Nb5 Ta3 (#123), (1 1 0) surface, film thickness 11.6 Å by r2SCAN → average distance from each atom to its closest neighbor 2.781 Å, film thickness measured between the outermost atomic centers 9.245 Å, shortest interatomic distance 2.729 Å
As5 Ga2 In3 (#5), (1 0 0) surface, film thickness 4.7 Å by r2SCAN → average distance from each atom to its closest neighbor 2.539 Å, film thickness measured between the outermost atomic centers 3.529 Å, shortest interatomic distance 2.367 Å
Cd4 Se5 Sn1 (#139), (1 0 0) surface, film thickness 6.0 Å by r2SCAN → average distance from each atom to its closest neighbor 2.747 Å, film thickness measured between the outermost atomic centers 4.143 Å, shortest interatomic distance 2.683 Å
Br3 Na1 Sn1 (#36), freestanding sheet, 1-layer slab by r²SCAN+rVV10 → average distance from each atom to its closest neighbor 2.852 Å, thickness d from the bottommost to the topmost atom 7.208 Å, unit-cell parameter a 4.229 Å, lattice parameter b 7.315 Å
Mn1 Ta1 Ti1, (110) surface slab, thickness ~11 Å, V replacing the outermost Mn atoms by PBEsol → average distance from each atom to its closest neighbor 2.563 Å, thickness d from the bottommost to the topmost atom 8.572 Å, substituent–host NN distance in the slab 2.568 Å
Co2 Ti2 Y1 (#139), (1 0 0) surface, film thickness 12.3 Å by r2SCAN → average distance from each atom to its closest neighbor 2.413 Å, film thickness measured between the outermost atomic centers 10.21 Å, shortest interatomic distance 2.203 Å
Cu1 Ga1 Y2 (#225), (1 1 0) surface, film thickness 7.4 Å by r2SCAN → average distance from each atom to its closest neighbor 2.957 Å, film thickness measured between the outermost atomic centers 5.219 Å, shortest interatomic distance 2.809 Å
Ag1 Au2 (#139), (0 0 1) surface, film thickness 6.1 Å by r2SCAN → average distance from each atom to its closest neighbor 2.881 Å, film thickness measured between the outermost atomic centers 4.041 Å, shortest interatomic distance 2.881 Å
Ag2 Ge1 S4 Sr1 (#31), (1 1 0) surface, film thickness 10.6 Å by HSE06 → average distance from each atom to its closest neighbor 2.361 Å, film thickness measured between the outermost atomic centers 9.742 Å, shortest interatomic distance 2.175 Å
RuIrPd (P3m1), (11-20) surface, 6.8 Å film by r2SCAN → average distance from each atom to its closest neighbor 2.599 Å, film thickness measured between the outermost atomic centers 5.527 Å, shortest interatomic distance 2.528 Å
TaNbWSi6 (Fmm2), (010) surface, 8.0 Å film by r2SCAN → average distance from each atom to its closest neighbor 2.530 Å, film thickness measured between the outermost atomic centers 6.391 Å, shortest interatomic distance 2.514 Å
Ag1 In2 Ni2, (11-20) surface slab, thickness ~9 Å, Au replacing the outermost Ag atoms by PBEsol → average distance from each atom to its closest neighbor 2.558 Å, thickness d from the bottommost to the topmost atom 6.870 Å, substituent–host NN distance in the slab 2.583 Å
Ga1 Mg3 (#187), (11-20) surface, film thickness 9.5 Å by r2SCAN → average distance from each atom to its closest neighbor 2.885 Å, film thickness measured between the outermost atomic centers 8.049 Å, shortest interatomic distance 2.797 Å
ZnSe (Pmmn), (010) surface, 12.3 Å film by r2SCAN → average distance from each atom to its closest neighbor 2.425 Å, film thickness measured between the outermost atomic centers 10.37 Å, shortest interatomic distance 2.389 Å
Pt1 Rh2 V3 (#123), (1 1 0) surface, film thickness 7.6 Å by r2SCAN → average distance from each atom to its closest neighbor 2.546 Å, film thickness measured between the outermost atomic centers 5.708 Å, shortest interatomic distance 2.452 Å
Ag1 Ga2 Sc2 (#127), (1 0 0) surface, film thickness 6.7 Å by r2SCAN → average distance from each atom to its closest neighbor 2.693 Å, film thickness measured between the outermost atomic centers 5.434 Å, shortest interatomic distance 2.598 Å
Cu1 Pd2 Sc1 (#139), (1 0 0) surface, film thickness 4.0 Å by r2SCAN → average distance from each atom to its closest neighbor 2.641 Å, film thickness measured between the outermost atomic centers 2.152 Å, shortest interatomic distance 2.637 Å
Ca2Mg3Au2Ga (Cm), (010) surface, 8.7 Å film by r2SCAN → average distance from each atom to its closest neighbor 2.781 Å, film thickness measured between the outermost atomic centers 6.742 Å, shortest interatomic distance 2.627 Å
hexagonal close-packed Sn, (0001) surface, film thickness 5.3 Å by r2SCAN → average distance from each atom to its closest neighbor 3.200 Å, film thickness measured between the outermost atomic centers 2.526 Å, shortest interatomic distance 3.200 Å
Ag2 I4 Te1 (#87), (1 0 0) surface, film thickness 12.0 Å by HSE06 → average distance from each atom to its closest neighbor 2.819 Å, film thickness measured between the outermost atomic centers 11.73 Å, shortest interatomic distance 2.735 Å
Cs2 Te3 (#71), (1 0 0) surface, film thickness 6.6 Å by r2SCAN → average distance from each atom to its closest neighbor 3.278 Å, film thickness measured between the outermost atomic centers 4.942 Å, shortest interatomic distance 2.941 Å
As3 Ga4 In1 P2 (#119), (1 0 0) surface, film thickness 4.0 Å by HSE06 → average distance from each atom to its closest neighbor 2.376 Å, film thickness measured between the outermost atomic centers 2.779 Å, shortest interatomic distance 2.290 Å
Ni1 Pt1 W1 (#107), (1 0 0) surface, film thickness 6.8 Å by r2SCAN → average distance from each atom to its closest neighbor 2.513 Å, film thickness measured between the outermost atomic centers 5.956 Å, shortest interatomic distance 2.350 Å
Sr3Ga2O6 (I4/mmm), (101) surface, 3.8 Å film by HSE06 → average distance from each atom to its closest neighbor 2.047 Å, film thickness measured between the outermost atomic centers 3.294 Å, shortest interatomic distance 1.841 Å
Au1 Ga1 Mg2 Sr1 (#107), (1 0 0) surface, film thickness 4.4 Å by r2SCAN → average distance from each atom to its closest neighbor 2.690 Å, film thickness measured between the outermost atomic centers 3.083 Å, shortest interatomic distance 2.507 Å
Mo5 Ta1 (#164), (10-10) surface, film thickness 3.9 Å by r2SCAN → average distance from each atom to its closest neighbor 2.447 Å, film thickness measured between the outermost atomic centers 2.256 Å, shortest interatomic distance 2.318 Å
C2 Ge7 Sn1 (#119), (1 0 0) surface, film thickness 5.6 Å by PBEsol → average distance from each atom to its closest neighbor 2.225 Å, shortest interatomic distance 1.917 Å
RbSmSe2 (R-3m), (11-20) surface, 4.3 Å film by PBEsol → average distance from each atom to its closest neighbor 2.919 Å, film thickness measured between the outermost atomic centers 2.524 Å, shortest interatomic distance 2.762 Å
SrZrSe3 (Pnma), (010) surface, 3.9 Å film by HSE06 → average distance from each atom to its closest neighbor 2.617 Å, film thickness measured between the outermost atomic centers 3.253 Å, shortest interatomic distance 2.480 Å
Hf1 O1 Zr1 (#156), (11-20) surface, film thickness 6.5 Å by r2SCAN → average distance from each atom to its closest neighbor 2.148 Å, film thickness measured between the outermost atomic centers 4.773 Å, shortest interatomic distance 2.086 Å
Pd4 Rh1 Y5 (#123), (1 1 0) surface, film thickness 9.8 Å by r2SCAN → average distance from each atom to its closest neighbor 2.863 Å, film thickness measured between the outermost atomic centers 7.492 Å, shortest interatomic distance 2.747 Å
Cd3 S2 Te1 (#44), (0 1 0) surface, film thickness 6.4 Å by HSE06 → average distance from each atom to its closest neighbor 2.540 Å, film thickness measured between the outermost atomic centers 4.567 Å, shortest interatomic distance 2.476 Å